monoclinic HfO2 [P21/c], Lu on Hf's site next to interstitial Li by r²SCAN (remark: some electrons of Lu_Hf–Li_i(-1) may be the host's own; some electrons of Lu_Hf–Li_i(-2) may be the host's own) -> transition level above valence band (-1/-2) 4.84 eV
C6H3Cl2OTl [P21/c], vacant hydrogen site, 4e site (0.14, 0.68, 0.57) by r²SCAN+rVV10 with HSE06 band edges -> transition level above valence band (0/-1) 1.51 eV, transition level below conduction band (0/-1) 2.27 eV
MgY2Se4 [Fd-3m], hydrogen at an interstitial site by DD-RSH-CAM -> transition level above valence band (+1/-1) 1.86 eV, transition level below conduction band (+1/-1) 0.80 eV
CdAg2SiTe4 [I-42m], phosphorus substituting for silicon by HSE06 -> transition level above valence band (+1/0) 0.64 eV, transition level below conduction band (+1/0) 0.47 eV, transition level above valence band (0/-1) 1.02 eV, transition level below conduction band (0/-1) 0.09 eV